formula & system & functional & remark & result \\
\hline
Sb/Fe(100) (single adatom) & - & transition-state theory on RPBE & the same calculation in r2SCAN+rVV10 missed its lab check on barriers & rate per path of hopping in the easiest direction (25 °C) 0.0030 s⁻¹; rate per path of hopping in the easiest direction (100 °C) 3.2 s⁻¹; rate per path of hopping in the easiest direction (250 °C) 9000 s⁻¹; rate per path of hopping in the easiest direction (400 °C) 740000 s⁻¹ \\
a single Mn adatom on Pt(111) under 1.5% of biaxial compression & - & transition-state theory on r2SCAN+rVV10 & not checked against measurements & rate per path of hopping in the easiest direction (25 °C) 7e+09 s⁻¹; rate per path of hopping in the easiest direction (100 °C) 2.3e+10 s⁻¹; rate per path of hopping in the easiest direction (250 °C) 8.8e+10 s⁻¹ \\
Ru in the Σ19 (331)[1-10] symmetrical tilt grain boundary of fcc Cu & substitutional at Cu site, 3.59 solute atoms/nm² & r2SCAN + Landauer transport & this method missed its lab check on pure metals' clean boundaries; may not be converged & specific resistance added to the clean boundary's 0.275 fΩ m²; specific resistance 0.529 fΩ m²; mean electron reflection probability 38.0 %; Landauer conductance per area 0.7178 ×10¹⁵ S/m² \\
cubic Y$_2$O$_3$ & Hf dopant on an Y site, charge 0, spin 1/2, on the Y site with 6 O at a mean 2.28 Å, about C1 symmetry, nucleus: Y with 6 O at 2.23 to 2.43 Å, with the most spin & r2SCAN on HSE06 geometries & - & net spin on the atom (in its Voronoi cell) 0.163 electrons \\
aqueous conversion of [Bi(HSO4)(H2O)7]²⁺ (dodecahedral, singlet, ligand bound by 1 sulfuryl O, protonated at sulfuryl O) to [Bi(HSO4)(H2O)6]²⁺ (square antiprismatic, singlet, ligand bound by 2 sulfuryl O, protonated at sulfuryl O) & balanced by liquid water; ligand, in any protonation state: sulfate & ωB97M-V/SMD//B3LYP-D4 with no outer waters & not checked against measurements & standard Gibbs energy change at 25 °C 6.1 kJ/mol \\
gaseous Te(NiPr2) & name: (diisopropylamido)tellurium & ωB97M-V//ωB97X-D3(BJ) & not checked against measurements & adiabatic electron affinity 1.52 eV \\
Re_6 on clean NiAl(110) & most stable cluster geometry obtained, surface reaction not included & RPBE & the same calculation in r2SCAN+rVV10 missed its lab check & binding energy per atom against isolated adatoms (positive if bound) 1.86 eV; energy to detach one atom as an isolated adatom 2.51 eV; energy per atom relative to the bulk metal 1.84 eV; binding energy per atom against free atoms (positive if bound) 5.21 eV; energy to split into adsorbed clusters of 4 and 2 atoms 2.67 eV; energy to split into adsorbed clusters of 3 and 3 atoms 3.58 eV \\
ZB AlN containing 12.5% gallium and 12.5% gadolinium (cation basis) & fully relaxed, single Al$_{36}$Ga$_6$Gd$_6$N$_{48}$ SQS & r2SCAN+rVV10 & - & volume per cation site 22.72 Å³ \\
elementary step cyclo[C(O)CCHCHCHCH]* → cyclo[C(O)CCCHCHCH]* + H* on the Ir(100) surface & - & optB88-vdW//rev-vdW-DF2 & not checked against measurements & reaction energy (each species adsorbed separately) -0.10 eV \\
atomic N adsorbed on chlorinated α-Al2O3(0001), with 5.1 terminal Cl and 5.1 bridging OH per nm² & coverage 0.73 per nm², reacted: NHCl (with HCl from the surface, on Al) & rev-vdW-DF2//r2SCAN+rVV10 & not checked against measurements; other products may be lower & reactive adsorption energy from the gas (negative if exothermic) -2.35 eV \\
amorphous InGaZnO4 with 6.9 OH per nm² & band of the Ga-O stretch of OH bonded to Ga (one mode per cell) at the reacting site before the step O-SiH2(NHtBu)* + H2O → O-SiH2(OH)* + tBuNH2 (earlier: SiH2(NHtBu)2 binds at O-H and loses NHtBu as tBuNH2), 1.2 nm² cell & DFT (PBEsol) & not checked against measurements; one small patch, and a learned potential made the glass; rough, from few k-points & infrared intensity (per cell, summed over both in-plane directions) 140 km/mol \\
splitting of surface-bound TiI4 into surface-bound TiI3 and one iodine adatom on the Si termination of C54-TiSi2(111) precovered with N(CH3)2 at an areal density of 3.7 nm⁻² & A = 1.36 nm² & optB88-vdW//rev-vdW-DF2 & the same calculation in rev-vdW-DF2 missed its lab check on clean surfaces' barriers; the surface itself rearranges; the layer rearranges into a higher form than its reference, and a lower one may exist; it binds differently on the clean surface; the clean surface's value is doubtful & energy of the transition state less that on the clean surface, both relative to the gas 1.87 eV \\